CuAu<sub>2</sub>In (P4/mmm) was studied in PET-OMat-S (machine-learned potential), where its volume equals 17 Å³ per atom. Ba2GaAl (R3m) (+4.5% biaxial strain in the (0001) plane) was studied in DFT-HSE06, where its volume equals 44 Å³ per atom. BaCa<sub>5</sub>Si<sub>2</sub>O<sub>2</sub> (Imm2) was studied in PBEsol+D3(BJ) (remark: doubtful: it includes the strain energy of another functional's geometry), where its formation energy equals -1.6 eV per atom. Within DFT-PBEsol, La<sub>4</sub>Se<sub>3</sub>O<sub>4</sub> (Amm2) (-1.6% biaxial strain in the (010) plane) is found to have an energy relative to the unstrained cell of 5.059 meV/atom and a mean in-plane stress, positive in tension of -2.548 GPa. Zr4ZnC2Sb (P-6m2) was studied in DFT (LDA), where its density of states within about 0.2 eV of the Fermi level equals 0.576 states/eV per atom. Within MGGAC, RuGe<sub>2</sub> (C2/m) (at 5 GPa) (remark: doubtful: the average over energy may be far from the value at the Fermi level itself, and can even change the other way) is found to have a density of states within about 0.2 eV of the Fermi level of 0.151 states/eV per atom. Hf<sub>3</sub>Sn (Pm-3m) was studied in PBEsol+SOC, where its volume equals 21 Å³ per atom. Hf<sub>2</sub>ZrRuN<sub>4</sub> (P-6m2) was studied in r2SCAN+D3(BJ)-ATM+SOC, where its formation energy equals -1.1 eV per atom. Within DFT-PBEsol, MgCoSb (F-43m) is found to have a bulk modulus of 99 GPa. Within DFT-r2SCAN, Y<sub>2</sub>TeH<sub>4</sub> (R-3m) is found to have a volume of 14 Å³ per atom. Within DFT-HSE06, Cu<sub>2</sub>HgSiSTeSe<sub>2</sub> (Cm) is found to have a formation energy of -0.4 eV per atom. Within DFT-PBEsol, Ge<sub>4</sub>SnSSe<sub>4</sub> (R3m) is found to have a volume of 22 Å³ per atom.